Computed values

Compound  Space group  Case  Theory  Remark  Result
AuGeP₂  I-42d  neutral germanium-on-phosphorus antisite defect, supercell of 32 atoms  GGA-PBEsol  -  density of states N(E) averaged over approximately EF ± 0.4 eV 0.389 states/eV per atom
YZn2Ge2  Cmcm  (001) surface, 6.0 Å film  mBEEF  -  density of states N(E) averaged over approximately EF ± 0.2 eV 0.555 states/eV per atom
Sc2Se  P63/mmc  Cl substituting for Se, 1 in 8  HSE12s  -  density of states N(E) averaged over approximately EF ± 0.4 eV 1.079 states/eV per atom
Hf5MoFe4  P4/mmm  (110) surface, 8.8 Å film  r²SCAN  -  net spin moment 0.5 μB/atom
Ca₂IrSi  R3m  neutral iridium monovacancy, pure-element reservoirs, 28-atom supercell  HSE  doubtful: it includes the strain energy of another functional's geometry  formation energy 2.3 eV
SrTaIr₂Al  I-4m2  -  GGA-PBEsol  -  cell volume per atom 20 Å3/atom
TiPtSi₂  Pmn2₁  (100) slab, slab thickness = 6.0 Å  HSE  -  density of states N(E) averaged over approximately EF ± 0.2 eV 0.420 states/eV per atom
rock-salt ScS  Fm-3m  In substituting for Sc, 1 in 27  r²SCAN  -  substitution energy E_sub 3.9 eV
ordered CdSn₀.₅Ge₀.₅As₂  C2  -  Hartree-Fock  doubtful: it includes the strain energy of another functional's geometry  ΔE_mix vs. I-42d CdSnAs₂ and I-42d CdGeAs₂ 3.726 meV atom⁻¹
LaAgGeTe₃  P2₁/m  neutral tellurium-on-germanium antisite defect, pure-element reservoirs, 24-atom supercell  PET-OMat-S (machine-learned potential)  -  formation energy 1.3 eV
antifluorite rubidium monoxide  Fm-3m  (110) slab, slab thickness = 4.7 Å  HISS  -  valence band maximum below the vacuum level 2.8 eV
Rb2WClBr5  I4mm  -  HSE  doubtful: it includes the strain energy of another functional's geometry  formation energy per atom -1.2 eV atom⁻¹
La₂Pd₆In  P-3m1  (10-11) slab, slab thickness = 7.7 Å  HSE  -  workfunction 2.8 eV
Ti5V3C4  Cm  neutral Ti vacancy (site 4 of 5), 36-atom cell  revTPSS  -  density of states N(E) averaged over approximately EF ± 0.4 eV 0.767 states/eV per atom
η-Ti3N2  R-3m  -  LDA  -  density of states N(E) averaged over approximately EF ± 0.2 eV 0.534 states/eV per atom
Fe₆Co  R-3m  (0001) slab, slab thickness = 5.7 Å  HSE  -  density of states N(E) averaged over approximately EF ± 0.2 eV 0.271 states/eV per atom; spin polarization near EF -28.46 %; maximum local spin moment 3.260 μB
ordered Zr₀.₅Ti₀.₅TaN₂  Pmm2  lead on the titanium site, substituted fraction x = 1/4  GGA-PBEsol  -  density of states N(E) averaged over approximately EF ± 0.4 eV 0.361 states/eV per atom
TaWN  P31m  -  optB88-vdW  -  density of states N(E) averaged over approximately EF ± 0.4 eV 0.475 states/eV per atom
TiPt₃Si₆  P3m1  (11-20) slab, slab thickness = 3.8 Å  HSE  doubtful: it includes the strain energy of another functional's geometry  E_surf 1.3 J/m²
PtAuAg₂  C2/m  -  EAM (force field)  -  cell volume per atom 16 Å3/atom
Mg₃La₃PdAu₂  P-62m  (10-10) slab, slab thickness = 13.4 Å  r2SCAN+SOC  doubtful: it includes the strain energy of another functional's geometry  E_surf 1.1 J/m²
MgY3Ag4  P4/mmm  -  GGA-PBEsol  -  density of states N(E) averaged over approximately EF ± 0.4 eV 0.743 states/eV per atom
Cs₂CuAs  Cmcm  -  GGA-PBEsol  -  effective mass of electrons 0.40 m_e
V₂Mn₃CoSi₂  R3m  (11-20) slab, slab thickness = 7.9 Å  r²SCAN  doubtful  E_surf 2.4 J/m²